Calculated properties

When amorphous (Al2O3)0.19(GeO2)0.083(TeO2)0.726 is calculated with r2SCAN+rVV10 (remark: a learned potential made the glass; this method failed its lab check; its conductivities tend to be low), the κ_AF(100 K) is 0.310 W m-1 K-1, the κ_AF(150 K) is 0.402 W m-1 K-1, the κ_AF(200 K) is 0.465 W m-1 K-1, the κ_AF(250 K) is 0.510 W m-1 K-1, the κ_AF(400 K) is 0.586 W m-1 K-1 and the κ_AF(500 K) is 0.611 W m-1 K-1. We ran r2SCAN+rVV10 on amorphous (Ta2O5)0.75(Al2O3)0.25 (remark: a learned potential made the glass; this method failed its lab check; its conductivities tend to be low) and found that its κ_AF(100 K) is 0.346 W m-1 K-1, its κ_AF(150 K) is 0.470 W m-1 K-1, its κ_AF(200 K) is 0.561 W m-1 K-1, its κ_AF(250 K) is 0.629 W m-1 K-1, its κ_AF(400 K) is 0.750 W m-1 K-1 and its κ_AF(500 K) is 0.791 W m-1 K-1. We ran r2SCAN+rVV10 on a-Nb0.44Ti0.38W0.11Si0.07O2.33 (remark: a learned potential made the glass; this method failed its lab check; its conductivities tend to be low) and found that its κ_AF(600 K) is 0.915 W m-1 K-1. When amorphous (PbO)0.541(BaO)0.378(Bi2O3)0.081 is calculated with r2SCAN+rVV10 (remark: a learned potential made the glass; this method failed its lab check; its conductivities tend to be low), the κ_AF(100 K) is 0.211 W m-1 K-1, the κ_AF(150 K) is 0.258 W m-1 K-1, the κ_AF(200 K) is 0.291 W m-1 K-1, the κ_AF(250 K) is 0.312 W m-1 K-1, the κ_AF(400 K) is 0.343 W m-1 K-1 and the κ_AF(500 K) is 0.351 W m-1 K-1. When amorphous (Bi2O3)0.504(WO3)0.496 is calculated with r2SCAN+rVV10 (remark: a learned potential made the glass; the cells have voids; this method failed its lab check; its conductivities tend to be low), the κ_AF(600 K) is 0.482 W m-1 K-1. When amorphous Ge18Sb17Se65 is calculated with r2SCAN+rVV10 (remark: a learned potential made the glass; this method failed its lab check; its conductivities tend to be low), the κ_AF(100 K) is 0.133 W m-1 K-1, the κ_AF(150 K) is 0.141 W m-1 K-1, the κ_AF(200 K) is 0.144 W m-1 K-1, the κ_AF(250 K) is 0.146 W m-1 K-1, the κ_AF(400 K) is 0.148 W m-1 K-1 and the κ_AF(500 K) is 0.149 W m-1 K-1. When amorphous (La2O3)0.374(HfO2)0.473(Al2O3)0.153 is calculated with r2SCAN+rVV10 (remark: a learned potential made the glass; this method failed its lab check; its conductivities tend to be low), the κ_AF(600 K) is 0.849 W m-1 K-1. When amorphous Si77Al23 oxide is calculated with r2SCAN+rVV10 (remark: a learned potential made the glass; the cells have voids; this method failed its lab check; its conductivities tend to be low), the κ_AF(600 K) is 1.14 W m-1 K-1. When amorphous (Al2O3)0.546(SiO2)0.319(La2O3)0.134 is calculated with r2SCAN+rVV10 (remark: a learned potential made the glass; this method failed its lab check; its conductivities tend to be low), the κ_AF(600 K) is 1.23 W m-1 K-1. When amorphous B49C24N10H17 (at.%, density 2.634 g/cm³) is calculated with r2SCAN+rVV10 (remark: a learned potential made the glass; the glass is under strong stress; this method failed its lab check; its conductivities tend to be low), the κ_AF(600 K) is 2.50 W m-1 K-1. We ran r2SCAN+rVV10 on amorphous (ZnO)0.625(SnO2)0.333(Al2O3)0.042 (remark: a learned potential made the glass; this method failed its lab check; its conductivities tend to be low) and found that its κ_AF(600 K) is 0.892 W m-1 K-1. We ran r2SCAN+rVV10 on amorphous In80Zn20 oxide (remark: a learned potential made the glass; this method failed its lab check; its conductivities tend to be low) and found that its κ_AF(600 K) is 0.916 W m-1 K-1. We ran r2SCAN+rVV10 on amorphous (Al2O3)0.69(Y2O3)0.31 (remark: a learned potential made the glass; this method failed its lab check; its conductivities tend to be low) and found that its κ_AF(600 K) is 1.30 W m-1 K-1. When amorphous (TiO2)0.62(ZrO2)0.38 is calculated with r2SCAN+rVV10 (remark: a learned potential made the glass; this method failed its lab check; its conductivities tend to be low), the κ_AF(600 K) is 1.34 W m-1 K-1. We ran r2SCAN+rVV10 on amorphous Si70H30 (density 1.919 g/cm³) (remark: a learned potential made the glass; this method failed its lab check; its conductivities tend to be low) and found that its κ_AF(600 K) is 0.524 W m-1 K-1. When amorphous Si36.36N18.18O45.45 (at.%) is calculated with r2SCAN+rVV10 (remark: a learned potential made the glass; the cells have voids; this method failed its lab check; its conductivities tend to be low), the κ_AF(600 K) is 1.21 W m-1 K-1. When amorphous (HfO2)0.782(Al2O3)0.117(TiO2)0.101 is calculated with r2SCAN+rVV10 (remark: a learned potential made the glass; this method failed its lab check; its conductivities tend to be low), the κ_AF(600 K) is 0.994 W m-1 K-1. When amorphous (ZnO)0.708(Ga2O3)0.124(SiO2)0.169 is calculated with r2SCAN+rVV10 (remark: a learned potential made the glass; this method failed its lab check; its conductivities tend to be low), the κ_AF(100 K) is 0.433 W m-1 K-1, the κ_AF(150 K) is 0.549 W m-1 K-1, the κ_AF(200 K) is 0.622 W m-1 K-1, the κ_AF(250 K) is 0.672 W m-1 K-1, the κ_AF(400 K) is 0.749 W m-1 K-1 and the κ_AF(500 K) is 0.773 W m-1 K-1. When amorphous (SiO2)0.758(Ga2O3)0.242 is calculated with r2SCAN+rVV10 (remark: a learned potential made the glass; the cells have voids; this method failed its lab check; its conductivities tend to be low), the κ_AF(600 K) is 0.763 W m-1 K-1. We ran r2SCAN+rVV10 on amorphous Hf0.53Al0.47O1.284N0.321 (remark: a learned potential made the glass; this method failed its lab check; its conductivities tend to be low) and found that its κ_AF(600 K) is 1.04 W m-1 K-1. When amorphous (SiO2)0.883(P2O5)0.117 is calculated with r2SCAN+rVV10 (remark: a learned potential made the glass; this method failed its lab check; its conductivities tend to be low), the κ_AF(600 K) is 1.11 W m-1 K-1. When amorphous Ge31Sb33Te36 is calculated with r2SCAN+rVV10 (remark: a learned potential made the glass; this method failed its lab check; its conductivities tend to be low), the κ_AF(100 K) is 0.152 W m-1 K-1, the κ_AF(150 K) is 0.158 W m-1 K-1, the κ_AF(200 K) is 0.161 W m-1 K-1, the κ_AF(250 K) is 0.162 W m-1 K-1, the κ_AF(400 K) is 0.163 W m-1 K-1 and the κ_AF(500 K) is 0.164 W m-1 K-1. We ran r2SCAN+rVV10 on amorphous Zr0.67Lu0.33O0.734N0.734 (remark: a learned potential made the glass; this method failed its lab check; its conductivities tend to be low) and found that its κ_AF(100 K) is 0.404 W m-1 K-1, its κ_AF(150 K) is 0.552 W m-1 K-1, its κ_AF(200 K) is 0.660 W m-1 K-1, its κ_AF(250 K) is 0.736 W m-1 K-1, its κ_AF(400 K) is 0.855 W m-1 K-1 and its κ_AF(500 K) is 0.891 W m-1 K-1. When amorphous (Al2O3)0.471(SiO2)0.426(MgO)0.103 is calculated with r2SCAN+rVV10 (remark: a learned potential made the glass; this method failed its lab check; its conductivities tend to be low), the κ_AF(100 K) is 0.512 W m-1 K-1, the κ_AF(150 K) is 0.780 W m-1 K-1, the κ_AF(200 K) is 0.981 W m-1 K-1, the κ_AF(250 K) is 1.13 W m-1 K-1, the κ_AF(400 K) is 1.38 W m-1 K-1 and the κ_AF(500 K) is 1.46 W m-1 K-1. We ran r2SCAN+rVV10 on amorphous Sn39Ga22Zn22Al17 oxide (remark: a learned potential made the glass; this method failed its lab check; its conductivities tend to be low) and found that its κ_AF(600 K) is 0.954 W m-1 K-1. When amorphous Zr62La38 oxide is calculated with r2SCAN+rVV10 (remark: a learned potential made the glass; this method failed its lab check; its conductivities tend to be low), the κ_AF(600 K) is 0.955 W m-1 K-1. We ran r2SCAN+rVV10 on amorphous Ag13P9Te73Se5 (remark: a learned potential made the glass; this method failed its lab check; its conductivities tend to be low) and found that its κ_AF(600 K) is 0.160 W m-1 K-1. When amorphous Ge31Sb37Se32 is calculated with r2SCAN+rVV10 (remark: a learned potential made the glass; this method failed its lab check; its conductivities tend to be low), the κ_AF(600 K) is 0.171 W m-1 K-1. When amorphous As18Ge14Ga6Se62 is calculated with r2SCAN+rVV10 (remark: a learned potential made the glass; this method failed its lab check; its conductivities tend to be low), the κ_AF(100 K) is 0.139 W m-1 K-1, the κ_AF(150 K) is 0.150 W m-1 K-1, the κ_AF(200 K) is 0.154 W m-1 K-1, the κ_AF(250 K) is 0.157 W m-1 K-1, the κ_AF(400 K) is 0.159 W m-1 K-1 and the κ_AF(500 K) is 0.160 W m-1 K-1. We ran r2SCAN+rVV10 on amorphous (HfO2)0.735(Nb2O5)0.205(SiO2)0.06 (remark: a learned potential made the glass; this method failed its lab check; its conductivities tend to be low) and found that its κ_AF(100 K) is 0.370 W m-1 K-1, its κ_AF(150 K) is 0.509 W m-1 K-1, its κ_AF(200 K) is 0.615 W m-1 K-1, its κ_AF(250 K) is 0.694 W m-1 K-1, its κ_AF(400 K) is 0.829 W m-1 K-1 and its κ_AF(500 K) is 0.872 W m-1 K-1. We ran r2SCAN+rVV10 on amorphous (ZrO2)0.588(Bi2O3)0.176(PbO)0.235 (remark: a learned potential made the glass; this method failed its lab check; its conductivities tend to be low) and found that its κ_AF(100 K) is 0.285 W m-1 K-1, its κ_AF(150 K) is 0.397 W m-1 K-1, its κ_AF(200 K) is 0.479 W m-1 K-1, its κ_AF(250 K) is 0.535 W m-1 K-1, its κ_AF(400 K) is 0.621 W m-1 K-1 and its κ_AF(500 K) is 0.646 W m-1 K-1. We ran r2SCAN+rVV10 on amorphous (Al2O3)0.65(P2O5)0.24(B2O3)0.11 (remark: a learned potential made the glass; this method failed its lab check; its conductivities tend to be low) and found that its κ_AF(100 K) is 0.447 W m-1 K-1, its κ_AF(150 K) is 0.651 W m-1 K-1, its κ_AF(200 K) is 0.802 W m-1 K-1, its κ_AF(250 K) is 0.912 W m-1 K-1, its κ_AF(400 K) is 1.10 W m-1 K-1 and its κ_AF(500 K) is 1.17 W m-1 K-1.